PBE0-D3(BJ)//ωB97X-D3(BJ) run on gas-phase ion-pair dissociation e⁻ + W(CF3)Cl5 → W(CF3)Cl4⁺ + Cl⁻ + e⁻ (remark: not checked against measurements) finished: minimum energy thermochemically required for the reaction at 0 K = 7.09 eV